PBEsol gives Ga$_3$N$_2$As (space group P3m1) a volume of 14.9 Å³ per atom. PBEsol predicts that Zn8S7Se (space group P3m1) (at 20 GPa) has a volume of 16.5 Å³ per atom. PET-OMat-S (machine-learned potential) gives Ga$_3$Al$_3$As$_5$Sb (space group P3m1) an elastic constant C44 of 33.73 GPa, a Poisson's ratio (Hill average) of 0.241, a Vickers hardness (empirical estimate) of 5.721 GPa, a longitudinal speed of sound in a polycrystal of 5.016 km/s, a transverse speed of sound in a polycrystal of 2.929 km/s and an elastic Debye temperature of 332.3 K. PET-OMat-S (machine-learned potential) gives La$_2$AuZn (space group P4/mmm) a lowest optical phonon at the zone centre (negative if imaginary) of 57.61 cm⁻¹. PBE gives Pt2Ni3Cu5 (space group C2/m) (-1.5% uniaxial strain along [100]) a volume of 12.4 Å³ per atom. PBEsol predicts that AuZnP$_3$ (space group C2/m) ([100] axis strained uniaxially by +1.5%) has a volume of 18.1 Å³ per atom. SevenNet-l3i5 (machine-learned potential) gives Mn$_2$PtZn (space group P4/mmm) a bulk modulus of 108 GPa. PET-OMat-S (machine-learned potential) predicts that Sn$_3$C (space group P3m1) has a volume of 24.1 Å³ per atom. PBE predicts that H$_2$NbSbO$_6$ (space group R$\bar{3}$) has a density of 5.690 g/cm³, a mean distance to the nearest neighbour of 1.569 Å, a lattice constant a of 4.680 Å, a lattice constant c of 14.43 Å and a mean distance from the H site to its first shell of neighbours of 1.931 Å. PW91 gives BaSrHfNbO6 (space group F-43m) a density of states within about 0.2 eV of the Fermi level of 0.224 states/eV per atom. SevenNet-l3i5 (machine-learned potential) gives Sr$_2$MnFeO$_6$ (space group P4/mmm) a bulk modulus of 110 GPa. PBEsol predicts that hexagonal CdS (uniaxial [11$\bar{2}$0] strain of -2.4%, laterally clamped) (remark: doubtful) has a mean electronic relative permittivity of 6.260 and a long-wavelength refractive index (mean over directions) of 2.502. Experiment gives unstrained CdS (hexagonal, P63mc) an electronic permittivity of 5.3 (298 K). Experiment gives unstrained CdS (wurtzite, P63mc) a refractive index of 2.529. PBE predicts that Ba$_2$ZrPbO$_6$ (space group P4/mmm) has an electron effective mass of 0.19 electron masses. rigid-ion Morse (force field) gives CaAl2ZrO6 (space group R32) a volume of 9.9 Å³ per atom. PBE gives ErFeNiSi$_2$ (space group I$\bar{4}$m2) a formation energy of -0.68 eV per atom. SevenNet-l3i5 (machine-learned potential) predicts that SnSi3 (space group P-4m2) (on the lattice of GeSi3) (remark: without LO-TO splitting) has a highest zone-center phonon of 523 cm⁻¹.